First-principles data

Ti at the symmetric Σ7 [-111] tilt grain boundary on the (321) plane in bcc Mo, one solute atom per 0.93 nm² by DFT (PBEsol) (remark: only its sign in r2SCAN was checked against measurements) -> Rice-Wang change in the work of separation per solute atom (negative if embrittling) (solute at its most stable site on either fracture surface) -0.09 eV
H-terminated Si(001)-(2×1) with one Sn atom in the nearest equivalent surface site not bonded to the reaction site, reaction H* + H* → H2(g) (recombinative desorption) at neighbouring atoms of two dimers in one row (Si-H and Si-H), 2.36 nm² cell by transition-state theory on ωB97M-V//r²SCAN+rVV10 (remark: r2SCAN+rVV10 missed its lab check on barriers) -> log10 of the rate constant of crossing the barrier in s⁻¹ (400 °C) -6.7, log10 of the rate constant of crossing the barrier in s⁻¹ (600 °C) -1.9, log10 of the rate constant of crossing the barrier in s⁻¹ (800 °C) 1.1, log10 of the rate constant of crossing the barrier in s⁻¹ (1000 °C) 3.2
Ti-alloyed polar Pca2₁ Hf0.5Zr0.5O2 with Ti on 12.5% of cation sites, stress-free, one quasi-random Hf14Zr14Ti4O64 cell, lowest unconstrained path found for polarization reversal in 32 formula units by DFT-LDA (remark: not checked against measurements; may be too low; the saddle is unconfirmed) -> switching barrier 38.3 meV per formula unit
gas-phase electron-impact dissociative ionization TiCl(OH)2 + e⁻ → Cl⁺ + Ti(OH)2 + 2e⁻ by PBE0-D3(BJ)//ωB97X-D3(BJ) (remark: not checked against measurements) -> thermochemical threshold energy at 0 K 17.79 eV
HF/H3O⁺ pathway for Si–N cleavage of the SiO_xN_y model cluster Si(OSiH3)(NH2)2-NHSiH3 in water, 3 further explicit waters, etchant at 1 mol/L, its parts already together, associative path by LC-ωPBE-D3(BJ)/SMD//B3LYP-D4 (remark: this method missed its lab check; probably overstates the barrier, as another protonated group would leave first; ωB97M-V's Si-N barriers are far below those from measured etch rates) -> Gibbs energy barrier at 25 °C (largest rise from the reactants or any minimum reached first) 30.2 kJ/mol, log10 of the Eyring rate per bond in s⁻¹ (25 °C, 1 mol/L of preassociated etchant) 7.5
In-Zn-O in the amorphous phase (In:Zn at. ratio 5:1), O atom (of a hydroxyl; neighbours In at 2.19 Å (which has 6 O), Zn at 2.24 Å (4 O), In at 2.27 Å (6 O); H at 0.991 Å; 0.99 Å from the defect) at interstitial H (charge -1; as a hydroxyl; nearest metals Zn at 2.1 Å, In at 2.5 Å, In at 2.5 Å, In at 2.6 Å and In at 3.2 Å) by HSE06 on r²SCAN geometries (remark: such values missed their lab check; a learned potential made the glass; it may ionize in a larger cell; metals trap two of the electrons, and in HSE06 such forms are almost never as stable as charge +1) -> quadrupole coupling C_Q of ¹⁷O -4.69 MHz, field-gradient asymmetry η 0.68
P42/nmc-phase HfO2 whose cation sites are 3.12% V and whose anion sites are 1.56% N, stress-free, one quasi-random Hf31VO63N cell by r²SCAN+rVV10 (remark: the tetragonal cell is distorted, and is tetragonal only on average) -> mean Bader charge of V 2.21 e, mean Bader charge of Hf 2.73 e, mean Bader charge of O -1.36 e, mean Bader charge of N -1.34 e
H_i defect in amorphous In-Ga-Zn oxide, cation ratio In:Ga:Zn = 4:1:1, 174-atom sample no. 6, Fermi level at the conduction band minimum, against ½H2 by DD-PBE0 (remark: a learned potential made the glass; not checked against measurements; includes a lasting rearrangement of the glass) -> formation energy at the most stable site (charge -1, as a hydroxyl beside two trapped electrons) -0.94 eV
gas-phase dissociative ionization e⁻ + RhMe(CO) → RhMe⁺ + CO + 2 e⁻ by r²SCAN-D4//ωB97X-D3(BJ) (remark: not checked against measurements) -> thermochemical threshold energy at 0 K 10.45 eV
BN [F-43m], Mg on B's site, charge +1, 2 unpaired electrons, no free-carrier scattering, 1e20 defects/cm³ by HSE06 (partly with r²SCAN force constants) + T-matrix and Boltzmann transport (remark: the same calculation in r2SCAN missed its lab check on dopants that give free carriers; the defect's scattering is probably a little low; leaves out scattering by the defect's spin or reorientation; rough, as its spin state depends on the k-points) -> lattice thermal conductivity at 300 K (free paths limited by boundaries to 20 nm) 55.6 W/(m K), lattice thermal conductivity at 300 K (free paths limited by boundaries to 100 nm) 130 W/(m K), lattice thermal conductivity at 300 K (free paths limited by boundaries to 1000 nm) 228 W/(m K)
breaking of the Ge-H bond by aqueous HF2⁻ in germanium modeled as the cluster GeH2(GeH3)-H, 3 further explicit waters, etchant at 1 mol/L, direct path with no adduct by ωB97M-V/C-PCM//B3LYP-D4 (remark: this method missed its lab check; ωB97M-V's barriers for Ge and SiGe are far above those from measured etch rates) -> Gibbs energy barrier at 25 °C (largest rise from the reactants or any minimum reached first) 137.8 kJ/mol, log10 of the Eyring rate per bond in s⁻¹ (25 °C, 1 mol/L of etchant) -11.3
YCoGe2 [Cmcm], r2SCAN structure, axes c < a < b by r²SCAN + Boltzmann transport with a constant relaxation time (remark: this method missed its lab check on Hall coefficients for a constant mean free path; so anisotropic that a polycrystal's value can lie far from the mean) -> ordinary weak-field Hall coefficient at 295 K (negative if electron-like) (field along a) 3.01 ×10⁻¹⁰ m³/C, ordinary weak-field Hall coefficient at 295 K (negative if electron-like) (field along b) 0.596 ×10⁻¹⁰ m³/C, ordinary weak-field Hall coefficient at 295 K (negative if electron-like) (field along c) 1.43 ×10⁻¹⁰ m³/C, ordinary weak-field Hall coefficient at 295 K (negative if electron-like) (averaged over directions) 1.68 ×10⁻¹⁰ m³/C